compound, symmetry, system, theory, remark, result
monoclinic HfO2, P21/c, "Sn on Hf's site next to interstitial H, net spin 1 μB at charge 0 and 0 μB at charge -1, in a metastable form at charge 0", HISS, "one charge is never the lowest (negative U); it has rearranged away from the named sites; one vibration describes it poorly; the host also self-traps holes; such barriers missed their lab check, and real ones can be far lower", "classical hole-capture energy barrier from the crossing of the configuration-coordinate curves, initial charge -1 0.54 eV; activation barrier for capture of a hole at charge -1, Marcus model 0.22 eV"
wurtzite AlN, P63mc, "Hf on Al's site, net spin 0 μB at charge +1 and 1 μB at charge 0", r²SCAN, "such barriers missed their lab check, and real ones can be far lower", "height of the crossing point above the initial-state minimum in the configuration coordinate diagram, electron capture at q = +1 0.03 eV; Marcus barrier for conduction-band electron capture by the +1 charge state 0.04 eV"
monoclinic O2Zr, "P2_1/c, monoclinic", "substitutional Ag on the Zr site, net spin 0 μB at charge +1 and 1 μB at charge 0", DD-r2SCAN, "the same atoms are lower as another defect; the spin is unsure; one charge is never the lowest (negative U); the carrier changes its orbital on the way; one vibration describes it poorly; from an extrapolated curve; such barriers missed their lab check, and real ones can be far lower", "height of the crossing point above the initial-state minimum in the configuration coordinate diagram, electron capture at q = +1 0.05 eV"
β-N4Si3, "P6_3/m, hexagonal", "interstitial H atom paired with substitutional Ge on the Si site, net spin 0 μB at charge +1 and 1 μB at charge 0", DD-r2SCAN, "it has rearranged away from the named sites; one charge is never the lowest (negative U); one vibration describes it poorly; the carrier changes its orbital on the way; such barriers missed their lab check, and real ones can be far lower", "classical hole-capture energy barrier from the crossing of the configuration-coordinate curves, initial charge 0 0.61 eV"
Ge, -, "In-vacancy complex, net spin 1 μB at charge -2 and 0 μB at charge -3", DD-r2SCAN, "it has rearranged away from the named sites; depends on the cell's size; such barriers missed their lab check, and real ones can be far lower", "height of the crossing point above the initial-state minimum in the configuration coordinate diagram, electron capture at q = -2 0.13 eV; Marcus barrier for conduction-band electron capture by the -2 charge state 0.16 eV"
Si, -, "Te on a lattice site paired with Se on a lattice site, net spin 1 μB at charge +1 and 0 μB at charge 0", HISS, "depends on the cell's size; from an extrapolated curve; such barriers missed their lab check, and real ones can be far lower", "height of the crossing point above the initial-state minimum in the configuration coordinate diagram, electron capture at q = +1 0.18 eV"
4H-CSi, "P6_3mc, hexagonal", "interstitial H atom paired with a Si vacancy, on the hexagonal site of Si, net spin 1 μB at charge 0 and 2 μB at charge -1", r²SCAN, "may be a broken-symmetry spin state; the spin is unsure; such barriers missed their lab check, and real ones can be far lower", "height of the crossing point above the initial-state minimum in the configuration coordinate diagram, electron capture at q = 0 1.73 eV; Marcus barrier for conduction-band electron capture by the 0 charge state 1.72 eV; classical hole-capture energy barrier from the crossing of the configuration-coordinate curves, initial charge -1 0.70 eV; activation barrier for capture of a hole at charge -1, Marcus model 0.63 eV"
monoclinic Ga2O3, -, "Ga vacancy paired with substitutional Hf on the Ga site, on the Ga site with 4 O neighbours at a mean 1.84 Å and the Ga site with 4 O neighbours at a mean 1.84 Å, net spin 2 μB at charge +2 and 1 μB at charge +1", DD-r2SCAN, "one charge is never the lowest (negative U); the pair isn't bound at some charges; the carrier changes its orbital on the way; one vibration describes it poorly; from an extrapolated curve; such barriers missed their lab check, and real ones can be far lower", "height of the crossing point above the initial-state minimum in the configuration coordinate diagram, electron capture at q = +2 0.15 eV"
tetragonal SrTiO3, I4/mcm, "Co on Ti's site, net spin 4 μB at charge -1 and 3 μB at charge -2", DD-r2SCAN, "a real capture probably passes through an excited state; depends on the cell's size; may include a distortion of the host itself; such barriers missed their lab check, and real ones can be far lower", "height of the crossing point above the initial-state minimum in the configuration coordinate diagram, electron capture at q = -1 0.15 eV; Marcus barrier for conduction-band electron capture by the -1 charge state 0.17 eV; activation barrier for capture of a hole at charge -2, Marcus model 0.28 eV"
HfZrO4, Pc, "vacancy of O next to interstitial H, on the O site with 2 Hf + 1 Zr neighbours at a mean 2.11 Å, net spin 0 μB at charge +3 and 1 μB at charge +2", r²SCAN, "one charge is never the lowest (negative U); the pair isn't bound at some charges; from an extrapolated curve; such barriers missed their lab check, and real ones can be far lower", "height of the crossing point above the initial-state minimum in the configuration coordinate diagram, electron capture at q = +3 0.07 eV"
zinc-blende GaAs, F-43m, "S on As's site next to a vacancy of Ga, net spin 1 μB at charge -1 and 0 μB at charge -2", HSE, "from an extrapolated curve; such barriers missed their lab check, and real ones can be far lower", "classical hole-capture energy barrier from the crossing of the configuration-coordinate curves, initial charge -2 0.31 eV"
cubic O3Y2, "Ia-3, cubic", "substitutional Ge on the Y site, on the Y site with 6 O neighbours at a mean 2.28 Å, net spin 0 μB at charge -1 and 1 μB at charge -2, in a metastable form at charge -1", HISS, "one vibration describes it poorly; such barriers missed their lab check, and real ones can be far lower", "height of the crossing point above the initial-state minimum in the configuration coordinate diagram, electron capture at q = -1 0.14 eV"
sapphire (Al2O3), -, "substitutional Be on the Al site, net spin 1 μB at charge 0 and 0 μB at charge -1", HSE, "from an extrapolated curve; such barriers missed their lab check, and real ones can be far lower", "classical hole-capture energy barrier from the crossing of the configuration-coordinate curves, initial charge -1 0.00 eV; activation barrier for capture of a hole at charge -1, Marcus model 0.01 eV"
hexagonal La2O3, P-3m1, "Cr on La's site, net spin 0 μB at charge +3 and 1 μB at charge +2", HSE, "from an extrapolated curve; such barriers missed their lab check, and real ones can be far lower", "height of the crossing point above the initial-state minimum in the configuration coordinate diagram, electron capture at q = +3 2.20 eV"
2H-MoS2, -, "substitutional F on the S site, net spin 0 μB at charge +1 and 1 μB at charge 0", HISS, "the carrier changes its orbital on the way; from an extrapolated curve; such barriers missed their lab check, and real ones can be far lower", "height of the crossing point above the initial-state minimum in the configuration coordinate diagram, electron capture at q = +1 0.57 eV"
rutile O2Ti, "P4_2/mnm, tetragonal", "substitutional Ga on the Ti site, net spin 1 μB at charge 0 and 0 μB at charge -1", HISS, "depends on the cell's size; such barriers missed their lab check, and real ones can be far lower", "height of the crossing point above the initial-state minimum in the configuration coordinate diagram, electron capture at q = 0 0.66 eV"
ZrSiO4, I41/amd, "N on O's site, net spin 1 μB at charge 0 and 0 μB at charge -1", HSE, "such barriers missed their lab check, and real ones can be far lower", "height of the crossing point above the initial-state minimum in the configuration coordinate diagram, electron capture at q = 0 1.73 eV; Marcus barrier for conduction-band electron capture by the 0 charge state 1.50 eV; activation barrier for capture of a hole at charge -1, Marcus model 0.31 eV"
GaInO4Zn, "P2/m, monoclinic", "substitutional Li on the Zn site paired with substitutional Al on the Ga site, with its cations ordered, net spin 1 μB at charge 0 and 0 μB at charge -1", DD-r2SCAN, "the pair isn't bound at some charges; such barriers missed their lab check, and real ones can be far lower", "height of the crossing point above the initial-state minimum in the configuration coordinate diagram, electron capture at q = 0 0.42 eV"
OZn, -, "substitutional Bi on the Zn site, net spin 0 μB at charge +3 and 1 μB at charge +2", r²SCAN, "one charge would lose its carrier to a band; such barriers missed their lab check, and real ones can be far lower", "height of the crossing point above the initial-state minimum in the configuration coordinate diagram, electron capture at q = +3 0.84 eV; classical hole-capture energy barrier from the crossing of the configuration-coordinate curves, initial charge +2 0.79 eV"
GaN, -, "Ga vacancy paired with substitutional P on the N site, net spin 1 μB at charge -2 and 0 μB at charge -3", DD-r2SCAN, "the same atoms are lower as another defect; such barriers missed their lab check, and real ones can be far lower", "height of the crossing point above the initial-state minimum in the configuration coordinate diagram, electron capture at q = -2 0.00 eV; Marcus barrier for conduction-band electron capture by the -2 charge state 0.01 eV"
α-quartz O2Si, "P3_221, trigonal", "O vacancy paired with substitutional C on the Si site, net spin 1 μB at charge -1 and 0 μB at charge -2", DD-r2SCAN, "it has rearranged away from the named sites; such barriers missed their lab check, and real ones can be far lower", "height of the crossing point above the initial-state minimum in the configuration coordinate diagram, electron capture at q = -1 0.01 eV; Marcus barrier for conduction-band electron capture by the -1 charge state 0.01 eV"